DFT results

| Compound | Space group | System | Functional | Remark | Result |
|---|---|---|---|---|---|
| Ti-W-Cu compound TiWCu | P4/nmm, No. 129 | - | GGA-PBEsol | without LO-TO splitting | highest zone-center phonon frequency 286 cm⁻¹ |
| Nb3WMo2 | Imma | (001) surface, 13.6 Å film | GGA-PBEsol | - | density of states within about 0.2 eV of the Fermi level 0.850 states/eV per atom |